Calculations on an Al3Y/HfO2 gate stack with DFT (r2SCAN) (remark: a learned potential made the glass) yield a work function of the parted electrode of 3.204 eV and a unrelaxed work of separation of 2.110 J/m².

Calculations on cubic CoAl(110) on a perovskite YScO3(001) substrate with r2SCAN+rVV10 with HSE06 band edges (remark: this method failed a lab check: a barrier's change between two metals on one substrate) yield an electron barrier of 3.20 eV and a hole barrier of 3.10 eV.

Calculations on the Ga0.7Al0.3O0.91N0.39/GaN heterojunction with DFT (r2SCAN) (remark: a learned potential made the glass) yield an insulator density of 4.354 g/cm³ and an insulator's optical permittivity of 3.666.

With a dielectric-dependent hybrid with spin–orbit coupling, we obtain for BaTi0.25Ge0.75O3/Y0.5Bi0.5Al0.5Sc0.5O3 grown on Y0.5Bi0.5Al0.5Sc0.5O3(001) a hole barrier from the first layer into the second of -1.138 eV, a theoretical first layer's gap of 3.421 eV and a theoretical second layer's gap of 4.003 eV.

With DFT (r2SCAN), we obtain for a PtSn2/InAs(001) Schottky junction an interface energy of 0.66 J/m².

With r2SCAN+rVV10 with HSE06 band edges, we obtain for a hexagonal BN(0001)/cubic FeSi(110) stack a valence offset (film less substrate) of -1.30 eV and a conduction offset (film less substrate) of 2.76 eV.

Calculations on a crystalline HfZrC2/ZrO2 gate stack, interfacial oxygen 2 nm⁻² with DFT (r2SCAN) (remark: a learned potential made the glass) yield a work function of the parted electrode of 4.632 eV and a unrelaxed work of separation of 4.029 J/m².

With r2SCAN+rVV10, we obtain for the 2D heterostructure Mo0.5W0.5Se2/WSSe a binding energy of 17.67 meV/Å², a spacing of 3.538 Å and an interface dipole of 0.036 eV.

Calculations on a crystalline Al3Tc/Al2O3 gate stack, interfacial oxygen 7 nm⁻² with DFT (r2SCAN) (remark: a learned potential made the glass; this method failed its lab check) yield an effective work function of 3.931 eV.

With hybrid DFT (HSE06), we obtain for Te in place of As at the interface of TiN(001) on In0.5Ga0.5As(001) (1.44×10¹⁴ per cm²) (remark: the Fermi level reaches a band edge; an idealized interface; the same calculation in r2SCAN failed its lab check on Si and Ge) an electron barrier of 0.00 eV and a hole barrier of 0.63 eV.

Calculations on rutile IrO2(110) deposited on orthorhombic BaZnOS(010) with r2SCAN+rVV10 (remark: this method failed a lab check: work of separation) yield a work of separation of 1.98 J/m².

Calculations on cubic ZrC(100) deposited on tetragonal AlInP2(100) [zincblende (110)] with r2SCAN+rVV10 yield a shortest distance across of 1.85 Å and an interface dipole of 0.05 eV.

Calculations on a CaMg2/AlGaN2(10-10) Schottky junction with r2SCAN with HSE06 band edges (remark: this method failed its lab check) yield an electron barrier of 1.80 eV and a hole barrier of 2.38 eV.

Calculations on a film of Nb(110) on K2NiF4-type Sr2TiO4(001) with r2SCAN+rVV10 (remark: this method failed a lab check: a work of adhesion's change between two substrates) yield a work of separation of 1.37 J/m², a work of adhesion (at most twice the metal's surface energy) of 1.37 J/m² and a contact angle of 117 degrees.

With HSE06 with spin–orbit coupling, we obtain for AlAs0.9375P0.0625/Al0.6875Ga0.3125As on GaAs(110) an electron barrier from the first layer into the second of 0.186 eV, a hole barrier from the first layer into the second of -0.222 eV, a theoretical first layer's gap of 1.986 eV and a theoretical second layer's gap of 1.950 eV.

With r2SCAN+rVV10, we obtain for orthorhombic Ag3AsS4(010) deposited on wurtz-stannite Cu2HgSiSe4(010) a work of separation of 0.67 J/m², a shortest distance across of 2.25 Å and an interface dipole of 0.21 eV.

With r2SCAN with hybrid band edges, we obtain for the Ga0.8Sr0.2O1.4/GaN heterojunction (remark: a learned potential made the glass) a hole barrier of 1.276 eV.

Calculations on the YO1.29N0.14/monolayer WS2 heterojunction with dielectric-dependent PBE0 (remark: a learned potential made the glass; this method failed its lab check) yield a theoretical insulator gap of 4.305 eV.

With hybrid DFT (HSE06), we obtain for substitutional Ge on the Si site at the Mo(110)/4H-SiC(0001) interface (impurity sheet density 1.22×10¹⁴ cm⁻²) (remark: the cell has a built-in field; an idealized interface; the same calculation in r2SCAN failed its lab check on Si and Ge) an electron barrier of 2.00 eV and a hole barrier of 1.14 eV.

Calculations on I4/mmm Sr2ZnN2(001) on P-4m2 Si3Ge(110) [diamond structure (100)] with r2SCAN+rVV10 yield a shortest distance across of 1.73 Å and an interface dipole of -3.72 eV.

With r2SCAN+rVV10, we obtain for tetragonal CuAl2(101) deposited on MAX-phase Ti2GaN(0001) a work of separation of 3.79 J/m², a shortest distance across of 2.55 Å and a contact potential of -0.23 eV.

Calculations on a V3Mo/ZrO2 gate stack with DFT (r2SCAN) (remark: a learned potential made the glass) yield a work function of the parted electrode of 3.953 eV and a unrelaxed work of separation of 3.745 J/m².

Calculations on Si in place of Ga at the interface of ErAs(001) on GaAs(001), ending in As (1.56×10¹⁴ per cm²) with DFT (r2SCAN) (remark: a nearly equal site gives another shift; the reference site may not be converged; a lone dopant may differ; an idealized interface; this method failed its lab check on Si and Ge) yield a segregation energy (from the interior of GaAs) of -1.03 eV.

Calculations on a Mg2Cu/SiGe(001) Schottky junction with r2SCAN with HSE06 band edges (remark: this method failed its lab check) yield an electron barrier of 0.61 eV and a hole barrier of 0.42 eV.